With r²SCAN, we obtain for an In atom (bonded to 6 O; 3.49 Å from the defect) at an O vacancy (charge 0; the missing O was bonded to 3 In; nearest metals In at 1.6 Å, In at 2.0 Å, In at 2.2 Å, Ga at 3.0 Å and Zn at 3.2 Å) in amorphous 4:2:3 indium-gallium-zinc oxide (remark: not checked against measurements; a learned potential made the glass; with the core hole its sign may differ) an In 1s binding energy shift in the initial-state approximation, relative to the In mean in the pristine film of -0.05 eV and an initial-state contribution to the In 1s binding energy shift, referenced to the same atom with no defect present of 0.12 eV.
With ωB97M-V//ωB97X-D3(BJ), we obtain for the gas-phase dissociative electron attachment e⁻ + Ru(C2H4)(CO)3 → Ru(CO)3⁻ + C2H4 (remark: not checked against measurements) a thermodynamic threshold energy at 0 K of -0.15 eV.
Calculations on nickel vacancy defect in the amorphous phase of Ni₅₅W₄₅ (unweighted average over sites) with r²SCAN (remark: not checked against measurements; a learned potential made the glass; sites were chosen for an easy hop of the host's atom) yield a formation energy under Ni-rich conditions (μ_Ni set to bulk Ni) of 1.39 eV.
With HISS + transition-state theory with a kT/h prefactor, we obtain for oxygen vacancy near the a-HfO₂/a-Al₂O₃ interface (0.9 Å into the amorphous HfO2 from interface 1, total charge +2, reaction: H in the O vacancy + H on a nearby anion → the vacancy + H2) (remark: one path at one site in one model; may include a change elsewhere in the stack; not checked against measurements) a log10 of the ZPE-corrected forward rate constant in s⁻¹ at 125 °C of -3.4 and a log10 of the ZPE-corrected forward rate constant in s⁻¹ at 400 °C of 3.5.
With r2SCAN+rVV10, we obtain for an unsupported (011) nanosheet comprising 12 cationic layers of orthorhombic Pca21-HfO₂ (polar axis along c, 1×2 supercell, 1 O²⁻ transferred from the negative to the positive surface per 74 Å²) (remark: not checked against measurements) an E_surf (mean of both faces) of 2.0 J m-2, an excess energy over the monoclinic bulk crystal (space group P21/c) of 429.7 meV per cation, a bulk energy of the parent phase with respect to monoclinic P21/c bulk of 44.8 meV per cation, an E(film with charges on its faces) − E(bare film), per charge pair of -3.794 eV, a ΔE_vac (P+ surface minus P− surface) of -0.02 eV and a Δ(E_vac − E_VBM) relative to the bare film (bulk VBM, mean of the two faces) of -0.25 eV.
With RPBE, we obtain for the Ti vacancy on Al-terminated L10 TiAl(100) (unreconstructed surface, lowest-energy termination) (remark: not checked against measurements; its lowest form is Al vacancy plus Al on Ti's site; uses lower magnetic states in which it wasn't relaxed) an effective formation energy (stoichiometric bulk reference, 300 °C) of 1.13 eV.
With ωB97M-V//PBE0-D3(BJ), we obtain for the gas-phase reaction GaMe2(OH) → GaMe(OH) + Me (remark: not checked against measurements) a bond dissociation enthalpy (BDE) at 298 K of 311.4 kJ mol⁻¹, a reaction Gibbs free energy at 298 K and 1 bar of 266 kJ mol⁻¹, a reaction Gibbs free energy at 500 K and 1 bar of 233 kJ mol⁻¹ and a reaction Gibbs free energy at 700 K and 1 bar of 201 kJ mol⁻¹.
Calculations on the Al(N(CH₃)₂)F fragment adsorbed on the (110) surface of NiAl terminated by both aluminum and nickel with rev-vdW-DF2 (remark: this method missed its lab check) yield a formation energy referenced to solid Al and gas-phase CH₄, NH₃, HF and H₂ of -1.51 eV.
Calculations on the intrinsic SF on (111) in gallium(III) arsenide (F-43m, no. 216) (hole concentration 2×10²⁰ cm⁻³) with r²SCAN yield an expansion normal to the fault plane of 0.05 angstrom.
Calculations on the reaction N-H* + HfCp2Me2 → N-Hf(C5H5)Me2* + CpH (HfCp2Me2 = bis(cyclopentadienyl)dimethylhafnium) on amorphous Si₃N₄ surface with 4.3 NH₂ nm⁻² and 4.3 NH nm⁻² (1.16 nm² periodic slab, gas held at 10 Pa) with transition-state theory on optB88-vdW//r2SCAN+rVV10 (remark: r2SCAN+rVV10 missed its lab check on sticking probabilities; an approximate top, which may be no true saddle; its edge-sharing tetrahedra may be unusually reactive; one patch of a glass that a learned potential made; the slab has a lower form; with estimated vibrations) yield a log10 of the forward rate constant from the adsorbed state (s⁻¹) at 250 °C of -5.5.
With rev-vdW-DF2, we obtain for the ring-opening step cyclo[CCCHCHCH]* → CHCHCHCC* on the Si-terminated NbSi₂(10-12) surface (remark: this method missed its lab check; the surface itself rearranges) an energy barrier for the surface reaction from the adsorbed initial state of 1.82 eV.
Calculations on gaseous ZnCl2(PMe3)⁻ (doublet, anion of: dichloro(trimethylphosphine)zinc) with ωB97X-D3(BJ) yield an energy of zero-point vibrations of 3.169 eV.
Calculations on AlCpI2 adsorbed on Al-terminated Al3Ti(110) with detailed balance with unit sticking on r2SCAN+rVV10//rev-vdW-DF2 (remark: the same calculation in rev-vdW-DF2 missed its lab check on binding energies; some starts fell apart, so it may be short-lived) yield a log10 of the desorption rate constant in s⁻¹ at 200 °C of -6.7, a log10 of the desorption rate constant in s⁻¹ at 300 °C of -2.5 and a log10 of the desorption rate constant in s⁻¹ at 400 °C of 0.5.
Calculations on H interstitial in amorphous In-Ga-Zn-O (In:Ga:Zn = 1:4:1) (avg. over sites) with HSE06 (relaxed in HSE06) + transition-state theory with r2SCAN prefactors (remark: a learned potential made the glass; not checked against measurements; in r2SCAN it would probably ionise first at some sites) yield a log10 of the jump rate in Hz at 100 °C, lowest-barrier H hop between metal neighbours, charge state -1 of 1.0, a log10 of the jump rate in Hz at 250 °C, lowest-barrier H hop between metal neighbours, charge state -1 of 4.4 and a log10 of the jump rate in Hz at 400 °C, lowest-barrier H hop between metal neighbours, charge state -1 of 6.3.
Calculations on the gas-phase dissociation HiPr-fmd⁺ → CH3CHNHCHNCH(CH3)2 + CH3⁺ (parent molecule: N,N'-diisopropylformamidine) with ωB97M-V//ωB97X-D3(BJ) (remark: not checked against measurements) yield a ΔE of dissociation at 0 K of 5.34 eV.
Calculations on the L12 Al3Sc(111) / 8.1 H atoms per nm² / L12 Al3Sc(111) junction (listed from the bottom up, close-packed rows parallel, the two leads aligned) with r2SCAN + Landauer transport (remark: this method missed its lab check on sharp joins of pure metals; an idealized interface; a lower structure may exist) yield an area-specific resistance of 0.816 fΩ m², a mean electron reflectivity of 30.6 % and a specific Landauer conductance (per unit area) of 0.3746 ×10¹⁵ S/m².
With PBEsol, we obtain for a 2-atom Al cluster on Ir(111) (lowest form found, unreacted with the surface) (remark: the same calculation in r2SCAN+rVV10 missed its lab check) a binding energy per atom relative to isolated adatoms (positive = bound) of 0.03 eV, an E_(N−1) + E_1 − E_N (adsorbed clusters and isolated adatom) of 0.07 eV, a formation energy per metal atom (reference: bulk metal) of -0.93 eV and an average energy per atom needed to remove all atoms of the cluster from the surface to vacuum as free atoms of 4.74 eV.
With scalar-relativistic ωB97M-V, we obtain for the boron–calcium neutral-atom pair in isolation (most stable electronic state found, E = 0 for the dissociated atoms) (remark: not checked against measurements) a potential energy of interaction with the atoms 0.1 Å apart of 7535.4 eV, a potential energy of interaction with the atoms 0.125 Å apart of 5308.8 eV, a potential energy of interaction with the atoms 0.15 Å apart of 3938.7 eV, a potential energy of interaction with the atoms 0.2 Å apart of 2375.2 eV, a potential energy of interaction with the atoms 0.25 Å apart of 1523.7 eV and a potential energy of interaction with the atoms 0.3 Å apart of 1016.8 eV.
With DD-PBE0 on HSE06 geometries, we obtain for a substitutional chlorine impurity in diamond cubic elemental silicon (charge +2, spin 1/2, about C2v symmetry, nucleus: Si with 4 Si at 2.35 to 2.37 Å, 3.54 Å from the atom with the most spin, mean of 2 alike) a Voronoi spin population of the atom of 0.011 electrons.
Calculations on the gas-phase dissociative ionization e⁻ + Ti(MeCp)Br3 → TiBr3⁺ + MeCp + 2 e⁻ with r2SCAN-D4//ωB97X-D3(BJ) (remark: not checked against measurements) yield a thermodynamic threshold energy at 0 K of 11.60 eV.
Calculations on the reaction Ru(dmbd)(CO)3 → Ru(dmbd)(CO)2* + CO* (Ru(dmbd)(CO)3 = tricarbonyl(2,3-dimethylbutadiene)ruthenium) at a full inhibitor layer of 3-hexyne (bound by hexyne → C6H9* + ½ H2; 2.8 per nm²) on bare (100) face of TiN (1.78 nm² periodic slab, gas held at 10 Pa) with transition-state theory on optB88-vdW//r2SCAN+rVV10 (remark: not checked against measurements; an unconfirmed saddle; its electronic state is in doubt; with estimated vibrations) yield an Arrhenius activation energy at 250 °C, relative to the adsorbed state of 2.29 eV, a log10 of the forward rate constant from the adsorbed state (s⁻¹) at 250 °C of -8.9, a lg(k_rev/s⁻¹), T = 250 °C of 4.2 and a base-10 logarithm of the per-site forward rate in s⁻¹ at 250 °C, assuming no reverse reaction of -17.3.
Calculations on the band of the bend of CH bonded to two C and Ru (mixed with the bend of NH bonded to C and Ru; C-C stretch of CH bonded to two C and Ru; the 4th highest in wavenumber of 7 such; 3 modes per cell) at the reacting site after the step aniline → NHPh* + H* (aniline dissociates at a bond to H) on pristine Ru(0001) slab (simulation cell of 1.0 nm²) with PBEsol (remark: not checked against measurements; the product may have lower forms) yield an integrated IR absorption intensity per cell, polarised along the surface normal of 0.7 km/mol.
Calculations on the reaction [C2H5S]* + Mo(CO)6 → [C2H5S]Mo(CO)5* + CO at a full inhibitor layer of ethanethiol (bound by EtSH → C2H5S* + ½ H2; 6.1 per nm²), less one molecule per cell, on clean (110) surface of tungsten (supercell area of 1.48 nm²) with r2SCAN+rVV10 (remark: an unconfirmed saddle; other bonds change too) yield a length of the reacting Mo–S bond in the transition-state structure of 3.24 angstrom and a length of the reacting Mo–C bond in the transition-state structure of 2.99 angstrom.
Calculations on an O atom (bonded to 3 In and 1 Zn at 2.04 to 2.41 Å) in amorphous 10:1:1 indium-gallium-zinc oxide (defect-free, melt-quenched sample 3) with LAK on r2SCAN geometries (remark: such values missed their lab check; a learned potential made the glass) yield a ¹⁷O quadrupolar coupling constant C_Q of -1.39 MHz.
With unimolecular rate theory on ωB97M(2)//PBE0-D3(BJ), we obtain for gaseous TaI3 (10 Pa in 100 Pa of N2) (remark: the same calculation in ωB97M-V missed its lab check on main-group rates; a ground state's spin is unsure) a lg(k_upper / s⁻¹) at 100 °C, one-step unimolecular decomposition, sum over channels of -30.4, a lg(k_upper / s⁻¹) at 200 °C, one-step unimolecular decomposition, sum over channels of -21.4, a lg(k_upper / s⁻¹) at 300 °C, one-step unimolecular decomposition, sum over channels of -15.6 and a lg(k_upper / s⁻¹) at 400 °C, one-step unimolecular decomposition, sum over channels of -11.6.
With RPBE, we obtain for interstitial B at the (211) twin boundary in θ-CuAl2 (1 solute atom per 0.74 nm²) (remark: not checked against measurements) a ground-state-site segregation energy from an interstitial site in bulk CuAl₂ (negative if energetically favourable) of -0.53 eV.
With transition-state theory on r2SCAN+rVV10, we obtain for the reaction O-H* + SiH3(NSi2H6) → O-SiH3* + disilazane (first ligand exchange) on OH-terminated amorphous SiO₂ (4.1 OH/nm²) (surface supercell of 1.45 nm²) (remark: this method missed its lab check on barriers; one patch of a glass that a learned potential made) a log10 k (s⁻¹) for barrier crossing from the adsorbed state, 300 °C of 6.6 and a log10 k (s⁻¹) for barrier crossing from the adsorbed state, 400 °C of 7.3.
With ωB97X-D3(BJ), we obtain for gaseous SbF2 (name: antimony difluoride) a q_Hirshfeld(Sb) of 0.52 e, a Hirshfeld charge on each F atom of -0.26 e, a Hirshfeld spin population on the Sb atom of 0.89 and a per-atom F Hirshfeld spin population of 0.06.
Calculations on the gas-phase reaction [InFCl2]2 → 2 InFCl2 with a collision-limit estimate on PBE0-D3(BJ) (remark: not checked against measurements) yield a common logarithm of an upper bound on the high-pressure-limit rate constant in s⁻¹ at 200 °C of -0.8, a common logarithm of an upper bound on the high-pressure-limit rate constant in s⁻¹ at 300 °C of 2.8 and a common logarithm of an upper bound on the high-pressure-limit rate constant in s⁻¹ at 400 °C of 5.3.
With ωB97M-V/SMD//B3LYP-D4, we obtain for the first intermediate in the cleavage of the Si–O bond of the SiO₂ cluster model Si(OH)₃-OSiH₃ by HF₂⁻ in water (2 further explicit waters, etchant at 1 mol/L, associative path; at this point: adduct) a Si–O(leaving group) Wiberg bond index of 0.66, a charge of the central Si in Knizia's intrinsic atomic orbital scheme of 1.91 e, an IAO-derived partial atomic charge on the O being displaced of -1.03 e and a Wiberg bond index (WBI) for the new Si-F bond of 0.46.
With LC-ωPBE-D3(BJ)/SMD//B3LYP-D4, we obtain for Ge–O bond cleavage in Ge(OH)₃-OSiH₃ (a cluster model of SiGe oxide) by HF and H₃O⁺ in aqueous solution (associative mechanism, 3 additional explicit waters, preformed etchant complex at 1 mol/L) (remark: this method missed its lab check; in ωB97M-V/SMD it lies below a neighboring minimum, so is no barrier from that side) a G_rel of the 2nd TS (H transfer, 25 °C, reference: reactants at infinite separation) of 27.9 kJ mol⁻¹.
With DD-PBE0 on HSE06 geometries, we obtain for interstitial hydrogen in baddeleyite (zirconium oxide) (charge 0, spin 1/2, about C1 symmetry, nucleus: Zr with 7 O at 2.08 to 2.26 Å, 3.24 Å from the atom with the most spin) (remark: not checked against measurements; this charge is never the stable one) an e²qQ/h (⁹¹Zr) of -14.4 MHz.